We ran r2SCAN on an O atom (bonded to 3 In and 1 Ga; 2.78 Å from the defect) at an O vacancy (charge +2; the missing O was bonded to 2 In and 1 Ga; nearest metals Ga at 2.0 Å, In at 2.3 Å, In at 2.6 Å, Ga at 2.9 Å and Ga at 3.7 Å) in amorphous oxide of In and Ga in the atomic ratio 2:1 (remark: not checked against measurements; a learned potential made the glass; without the cell's charged background, about 0.2 eV higher per unit of positive charge; with the core hole its sign may differ) and found that its initial-state O 1s core-level shift (CLS) from the mean O binding energy in the defect-free film is 0.83 eV and its initial-state contribution to the O 1s binding energy shift, referenced to the same atom with no defect present is 0.36 eV.
We ran ωB97M-V//ωB97X-D3(BJ) on the protolytic elimination of CH₄ from Sn(CH₃)₄ + HI to form Sn(CH₃)₃I in the gas phase and found that its ΔrH(298 K) is -143.6 kJ/mol, its ΔG_rxn (100 °C, 1 bar) is -143.7 kJ/mol, its ΔG_rxn (200 °C, 1 bar) is -143.4 kJ/mol, its ΔG_rxn (300 °C, 1 bar) is -142.9 kJ/mol and its ΔG_rxn (400 °C, 1 bar) is -142.3 kJ/mol.
We ran r2SCAN on an H atom (neighbours Ga at 1.54 Å (which has 3 O); nearest O at 2.38 and 2.45 Å) at interstitial H (charge -1; as H on metal; nearest metals Ga at 1.5 Å, In at 2.5 Å, Ga at 2.8 Å, Ga at 2.9 Å and Ga at 3.2 Å) in amorphous oxide of In and Ga in the atomic ratio 1:5 (remark: such values missed their lab check, which had only other elements; a learned potential made the glass; usually not the lowest form at this charge) and found that its C_Q(²H) is 0.080 MHz and its EFG asymmetry parameter η is 0.13.
When Mo at the Rh/TaN coincidence phase boundary, (111) plane of Rh against the N-terminated (0001) plane of WC-type TaN (one solute per 1.00 nm² of interface, lattice-matched at 16:13 surface cells with a 13.9° twist, mismatch strain of 1.5% and 1.5% taken up by TaN) is calculated with RPBE (remark: the same calculation in r2SCAN missed its lab check; an idealized interface, with no sites tried inside the TaN; the fracture surfaces are metastable), the Rice-Wang embrittlement energy per solute atom, signed negative for embrittlers and positive for cohesion enhancers, solute ending up on the Rh fracture surface is -0.02 eV.
We ran binary-encounter-Bethe (BEB) theory on G0W0 levels//ωB97X-D3(BJ) on gaseous TiCp (name: (cyclopentadienyl)titanium) (remark: not checked against measurements; a ground state's spin is unsure) and found that its Maxwellian electron-impact ionization rate coefficient at Te = 2 eV is 2.6e-15 m³/s, its Maxwellian electron-impact ionization rate coefficient at Te = 3 eV is 1.1e-14 m³/s, its Maxwellian electron-impact ionization rate coefficient at Te = 5 eV is 4.2e-14 m³/s and its Maxwellian electron-impact ionization rate coefficient at Te = 10 eV is 1.5e-13 m³/s.
We ran PBEsol ΔSCF on r2SCAN geometries on a pair made of lithium replacing zinc and a selenium monovacancy in zinc blende ZnSe (space group F4̄3m, No. 216) (charge +1, atom: Li with 3 Se at 2.42 Å, part of the defect) (remark: such values missed their lab check, which had only other elements) and found that its Li 1s core-level binding energy shift relative to substitutional Li on the Zn site in charge state -1 is 1.37 eV.
When the solution reaction HCl + W(O)₂(OH)(NHW(O)₂(OH)) → W(O)₂(OH)(NH₂) + W(O)₂Cl(OH) (solvent: water) (undissociated species, c = 1 mol/L, pure H2O as implicit solvent only) is calculated with ωB97M-V/C-PCM//B3LYP-D4 (remark: checked against only a few measurements), the reaction Gibbs energy ΔrG at 25 °C is -55.2 kJ/mol.
When a pair made of yttrium replacing hafnium and interstitial hydrogen in HZO (space group Pc, No. 7) (atomically ordered alloy, global-minimum geometry for each charge state q) is calculated with HSE06 (remark: not checked against measurements), the lowest eigenvalue of the elastic dipole tensor in charge state -2, with the Fermi level at the VBM (positive for lattice expansion) is 4.6 eV, the middle eigenvalue of the elastic dipole tensor, charge state -2, EF at the valence band maximum (positive for lattice expansion) is 11.6 eV and the largest elastic dipole eigenvalue at charge -2, Fermi energy at the valence-band maximum (positive if the lattice expands) is 22.8 eV.
We ran r2SCAN ΔSCF on r2SCAN+rVV10 geometries on a Br atom (bonded to Hf, and to 3 Co of the surface; one of 2 alike) of intact adsorbed HfBr4 on bare Co(0001) surface (coverage 1.19 × 10¹⁴ cm⁻²) (remark: not checked against measurements) and found that its Br 3d5/2 binding energy shift relative to Br bonded to Hf in gas-phase HfBr₄ (work function of the adsorbate-free surface added) is -1.74 eV, its Br 3d5/2 BE shift, initial-state part (adsorbate-free surface WF added, reference: Br bonded to Hf in gas-phase HfBr₄) is 0.83 eV and its electronic relaxation part of the work-function-corrected bromine 3d5/2 XPS shift vs. Br attached to Hf in HfBr₄ vapour (Φ of the adsorbate-free surface added) is -2.57 eV.
When the band of the Si-H stretch of SiH bonded to three Mo (one mode per cell) at the reacting site before the step SiH3* → SiH2* + H* (earlier: SiH4 dissociates at its bond to H) on pristine Mo(110) (supercell cross-section 1.1 nm²) is calculated with r2SCAN+rVV10 (remark: not checked against measurements), the surface-normal component of the infrared intensity per cell is 35 km/mol.
When the band of the O-H stretch of weakly hydrogen-bonded OH bonded to Si (one mode per cell) at the reacting site before the step O-Ru(C5H5)* + H2O + H2O → O-Ru(OH)* + CpH + H2O (earlier: RuCp2 binds at O-H and loses Cp as CpH) on α-cristobalite SiO₂(101) with a single-silanol density of 4.9 nm⁻² (supercell cross-section 1.6 nm²) is calculated with rev-vdW-DF2 (remark: not checked against measurements), the surface-normal component of the infrared intensity per cell is 9.6 km/mol.
We ran r2SCAN+rVV10 on the hydrogen interstitial (H_i) in the vicinity of the monolayer WSe₂/a-HfO₂ interface (5.3 Å inside a-HfO₂ from interface 1, coordinated by 1 O (q = +1) or 3 Hf (q = -1)) (remark: one site in one model; one charge is only metastable; its depth differs with its charge; the same calculation in HSE06 missed its lab check) and found that its energy separation from the monolayer WSe₂ VBM up to the (+1/0) transition level is 2.80 eV.
We ran r2SCAN ΔSCF on HSE06 geometries on a Zn atom (bonded to 4 O at 1.92 to 2.07 Å; 3.6 Å from the defect's centre; 1.2 Å into the amorphous HfO2 from the interface) at an O vacancy (charge +2; 2.4 Å into the amorphous InGaZnO4 from the interface) in a stack of a-HfO₂/a-InGaZnO₄ stack (remark: atoms' shifts narrowly missed their lab check; one small model of the interface; includes a wider rearrangement of the stack; atoms move off their sites; the band offset between the layers probably has the wrong sign) and found that its Zn 2p core-level shift with respect to the mean binding energy in the interior of a-InGaZnO₄ without the defect is -0.01 eV.
We ran PBEsol + defect scattering theory on a pair made of interstitial nitrogen and a molybdenum monovacancy in pentamolybdenum trisilicide (space group I4/mcm, No. 140) (vacancy on the 16k Mo site, in a hole beside the vacant site) (remark: not checked against measurements) and found that its isotropic average of the dilute-limit defect resistivity per at.% is 58.6 μΩ cm per at.%.
When vacancy-mediated migration of zirconium in titanium monosilicide (space group Pnma, No. 62) (on the Ti site, paired with a V_Ti, axes b < c < a) is calculated with r2SCAN, the QTAIM charge of Zr in the ground-state configuration is 1.33 e, the μ(Zr) in the lowest-energy state is 0 μB, the defect-induced volume change upon relaxation, lowest-energy state is 4.1 Å3, the minimum Zr-Si distance in the ground state is 2.63 angstrom and the minimum Zr-Ti distance in the ground state is 3.19 angstrom.
When amorphous gallium zinc oxide (Ga:Zn = 1:5 in atomic ratio) with interstitial hydrogen (simulation cell of 150 atoms, sample ID 2) is calculated with r2SCAN + transition-state theory (remark: a learned potential made the glass; the activation energy is too high, to judge by measurements), the trap-limited defect diffusivity at 100 °C as log10(D in cm²/s), EF at the CBM, trapping in charge state -1 is -21.3, the trap-limited defect diffusivity at 200 °C as log10(D in cm²/s), EF at the CBM, trapping in charge state -1 is -17.0, the trap-limited defect diffusivity at 300 °C as log10(D in cm²/s), EF at the CBM, trapping in charge state -1 is -14.1 and the trap-limited defect diffusivity at 400 °C as log10(D in cm²/s), EF at the CBM, trapping in charge state -1 is -12.1.
When the band of the symmetric Ru-F stretch of F bonded to three Ru (one mode per cell) at the reacting site before the step F* + SiF3* → SiF4 (earlier: SiF4 dissociates at its bond to F) on pristine Ru(0001) (supercell cross-section 1.0 nm²) is calculated with rev-vdW-DF2 (remark: such values missed their lab check in r2SCAN+rVV10), the ν̃_harm is 373 cm^-1.
We ran PW6B95-D3(BJ)//ωB97X-D3(BJ) (ωB97X-V for some structures) on the Ni(CH₂CHCH₂)₂ + SiH₃N(CH₃)₂ → Ni(CH₂CHCH₂)(N(CH₃)₂) + SiH₃CH₂CHCH₂ ligand-transfer reaction in the gas phase (remark: not checked against measurements) and found that its H(TS) − ΣH(isolated starting reactants) at 298 K for step 2 of 2 on the singlet path is 97.2 kJ/mol.
When the first transition state of HF₂⁻-driven Si-O bond cleavage in water for Si(CH₃)(OH)₂-OSiH₃, a cluster representing low-k organosilicate glass (OSG) (no further explicit waters, etchant at 1 mol/L, associative path; at this point: Si-F forms) is calculated with ωB97M-V/SMD//B3LYP-D4, the Si(central)–O(leaving) Wiberg index is 0.61, the intrinsic atomic orbital (IAO) charge on the Si center is 1.81 e, the IAO charge on the leaving O is -1.04 e and the Wiberg bond index of the forming Si–F bond is 0.23.
We ran r2SCAN+rVV10//rev-vdW-DF2 on the reaction IrCp(CO)2* → Ir(cyclo[CCHCHCHCH])(CO)2* + H* on Ir(211) precovered with 7.7 CO per nm² (1.82 nm² cell) (remark: the same calculation in rev-vdW-DF2 missed its lab check on clean surfaces' barriers; an adsorbate's ring lies on the surface, and has nearly left its metal; an adsorbed state may be short-lived) and found that its barrier height from the adsorbed reactant to the transition state is 0.92 eV.
We ran TASK on a Ga vacancy near the interface between HfO₂ and GaAs(110) (3.3 Å deep in GaAs at the lower interface 2, GaAs(110)/HfO₂, 4 As neighbours) (remark: one site in one model; a metastable level in HSE06; the defect moves or rebonds away from this site; includes a wider rearrangement of the stack; not converged with the cell's size; the same calculation in HSE06 missed its lab check) and found that its ε(+3/+2) − E_VBM, GaAs is 0.24 eV.
We ran HSE06 on a pair made of phosphorus replacing silicon and a silicon monovacancy in 3C-silicon carbide (energetically preferred configuration in each charge state) (remark: the spin is unsure; not checked against measurements) and found that its ε(0/1−) − Ev is 1.92 eV, its pressure coefficient of the energy separation from the VBM up to the (0/-1) level is 0 meV/GPa and its shift per unit pressure of the (0/-1) trap depth measured from the conduction band edge, EC − ET is -3 meV/GPa.
We ran RPBE//rev-vdW-DF2 on SiH₂I adsorbed on a Ni/Si-terminated NiSi(111) slab already carrying 1.3 iPr-amd per nm² (1.54 nm² cell, iPr-amd: N,N'-diisopropylacetamidinate) (remark: the same calculation in rev-vdW-DF2 missed its lab check on clean surfaces) and found that its formation energy (gas-phase references: SiH₄, HI, H₂) is -0.57 eV.
When gaseous SiCl4 (name: silicon tetrachloride) is calculated with binary-encounter-Bethe (BEB) theory on G0W0 levels//ωB97X-D3(BJ) (remark: not checked against measurements), the 15 eV total electron ionisation (EI) cross-section is 1.51 Å², the 20 eV total electron ionisation (EI) cross-section is 5.39 Å², the 30 eV total electron ionisation (EI) cross-section is 10.7 Å², the 50 eV total electron ionisation (EI) cross-section is 14.9 Å², the 70 eV total electron ionisation (EI) cross-section is 15.6 Å² and the 100 eV total electron ionisation (EI) cross-section is 14.9 Å².
We ran PBEsol on polar o-ZrO₂ co-doped on the cation sublattice with Zn (6.25%) and Mo (6.25%) (zero stress, one Zr₂₈Zn₂Mo₂O₆₄ SQS supercell, coherent switching, oxygen moving across the cation planes, Pbcm pathway) (remark: the same calculation in r2SCAN+rVV10 missed its lab check; real films switch at far lower fields) and found that its intrinsic coercive field for forward switching, from the steepest slope of the energy path is 12.8 MV/cm and its Ec (intrinsic, max. path slope, backward) is 11.7 MV/cm.
We ran rev-vdW-DF2 on the band of the C-H stretch of CH3 bonded to Si (2 modes per cell) at the reacting site after the step SiMe3Cl → SiMe3* + Cl* on uncovered TiN(100) (supercell cross-section 1.2 nm²) (remark: such values missed their lab check in r2SCAN+rVV10; the product may have lower forms) and found that its intensity-weighted mean harmonic frequency is 2956 cm^-1.
We ran r2SCAN on interstitial carbon in tantalum nitride (space group P6̄2m, No. 189) (C pushes one N aside and takes its lattice position, CH₄/H₂ atmosphere at 1 bar of each gas, barring compound formation) (remark: not checked against measurements; the lowest interstitial has a host atom off its site, which may take a high barrier to reach; in the undisturbed crystal it would dissolve less, bind to vacancies much more strongly and perhaps move faster) and found that its log₁₀ ceq (dissolved C atoms per host atom, T = 100 °C) is -34.2, its log₁₀ ceq (dissolved C atoms per host atom, T = 400 °C) is -16.4 and its log₁₀ ceq (dissolved C atoms per host atom, T = 800 °C) is -8.0.
We ran r2SCAN+rVV10 on a Si atom (bonded to 4 F, and to O of the surface) of intact adsorbed SiF4 on clean m-ZrO₂(1̄11) (coverage 0.75 × 10¹⁴ cm⁻²) (remark: at best metastable, as a reacted form is lower) and found that its smallest bonded Si–F distance is 1.58 angstrom, its max. Si-F bond distance is 1.80 angstrom, its r(Si_ads–O_surf) is 1.64 angstrom and its height above the topmost non-hydrogen atom of the adsorbate-free surface is 1.3 angstrom.
We ran LAK ΔSCF on r2SCAN geometries on a Hf atom (bonded to 6 O at 2.05 to 2.23 Å and 1 N at 2.17 Å; bonded to the added N; 2.7 Å into the monoclinic HfO2(001) from the electrode's outer plane) at interstitial N (1.4 Å outside the electrode's outer plane) in a stack of monoclinic HfO2(001) between TiN(111) electrodes (remark: atoms' shifts narrowly missed their lab check; one small model of the interface; without the defect, a final state screened by an electron from the metal, up to 1 eV under the poorly screened one; a final state screened by an electron from the metal, up to 1 eV under the poorly screened one; the frozen core made Hf's shifts 21% too large in test molecules) and found that its Hf 4f core-level shift relative to the same atom in the defect-free structure is 0.38 eV.
We ran r2SCAN on a Ge vacancy near the HfO₂/Ge(001) interface (HfO₂/Ge(001) interface 1 at the upper face of the Ge, 1.8 Å deep in Ge, site with Ge coordination number 4) (remark: one site in one model; one charge is only metastable; includes a wider rearrangement of the stack; not converged with the cell's size; the same calculation in HSE06 missed its lab check) and found that its energy of the +1/0 charge transition level above the valence-band maximum of germanium is 1.48 eV, its energy of the 0/-1 charge transition level above the valence-band maximum of germanium is -0.50 eV, its energy of the -1/-2 charge transition level above the valence-band maximum of germanium is 0.57 eV, its energy of the -2/-3 charge transition level above the valence-band maximum of germanium is 1.67 eV, its energy of the -2/-4 charge transition level above the valence-band maximum of germanium is 1.30 eV and its energy of the -3/-4 charge transition level above the valence-band maximum of germanium is 0.93 eV.
When the reaction Al(CH3)(Cp)* → Al(CH3)* + (Cp)* on Al/Cu-terminated η2-CuAl(001) (axes b < c < a) is calculated with harmonic transition-state theory on optB88-vdW//rev-vdW-DF2 (remark: the same calculation in rev-vdW-DF2 missed its lab check on barriers; the saddle has no imaginary mode on a rigid slab), the decadic logarithm of the forward rate coefficient in s⁻¹ at 200 °C is 12.1, the decadic logarithm of the forward rate coefficient in s⁻¹ at 300 °C is 12.3, the decadic logarithm of the forward rate coefficient in s⁻¹ at 400 °C is 12.4 and the log₁₀(k_−1/s⁻¹), reverse step, per site with θ = 1 for each reacting adsorbate, T = 300 °C is 8.0.
When a pair made of chlorine replacing oxygen and yttrium replacing aluminum in α-alumina (space group R3̄c, No. 167) (charge +2, spin 1/2, about C1 symmetry, nucleus: Cl with 3 Al at 2.15 to 2.25 Å and 1 Y at 2.55 Å, part of the defect, 6.12 Å from the atom with the most spin) is calculated with HSE06 (remark: the isotropic part lacks core polarization; in a test radical the isotropic part was over 25% off the all-electron value), the ³⁵Cl HFC tensor principal component (smallest in magnitude) is -0.04 MHz, the ³⁵Cl HFC tensor principal component (intermediate in magnitude) is -0.06 MHz and the largest-magnitude principal value of the ³⁵Cl hyperfine tensor is 1.61 MHz.